Computed values

| Crystal | Symmetry | Case | Method | Density of states within about 0.4 eV of the Fermi level [states/eV per atom] |
|---|---|---|---|---|
| IrO2 | P42/mnm | Co substituting for Ir, 25% Co | LAK | 0.472 |
| RhPdCaGe2 | I-4m2, tetragonal | neutral vacancy on the palladium sublattice (VPd), 25-atom cell | HSE06 hybrid DFT | 0.368 |